We ran r2SCAN+rVV10 on the band of the bend of OH bonded to Si (the higher in wavenumber of 2 such; 2 modes per cell) at the reacting site after the step O-SiMe3* + Sn(NMe2)4 → O-Sn(NMe2)3* + SiMe3(NMe2) (earlier: SiMe3(NMe2) binds at O-H and loses NMe2 as HNMe2) on hydroxylated α-cristobalite SiO$_2$(101) (single silanols, 4.9 OH/nm²) (cell area 1.6 nm²) (remark: such values missed their lab check in r2SCAN+rVV10; the product may have lower forms) and found that its lowest harmonic frequency in the band is 1023 cm⁻¹ and its harmonic wave number of the uppermost mode in the band is 1044 cm⁻¹.